DFT results

- IrRhNi4Al6 in I4mm, No. 107: HSEsol density of states within about 0.4 eV of the Fermi level 0.290 states/eV per atom
- Y2Al3InN6 in P1, No. 1: DFT (PBEsol) density 4.744 g/cm³, mean distance to the nearest neighbour 1.976 Å, lattice constant a 5.659 Å, lattice constant b 5.776 Å, lattice constant c 5.862 Å, mean distance from the Y site to its 4 nearest neighbours 2.241 Å
- quaternary Heusler MnRhCoSn: DFT (PBEsol) density of states within about 0.2 eV of the Fermi level 0.283 states/eV per atom, mean Fermi velocity 6.191 10⁵ m/s, spin polarisation near the Fermi level 80.65 %, shear modulus (Hill average) 73.44 GPa, Young's modulus (Hill average) 195.4 GPa, elastic constant C11 247.6 GPa
- Sr2CoPd3Ga4 in P-4m2, No. 115: PBEsol+SOC density of states within about 0.2 eV of the Fermi level 0.589 states/eV per atom, largest spin moment on one atom 0.740 μB, largest orbital moment on one atom, in size 0.057 μB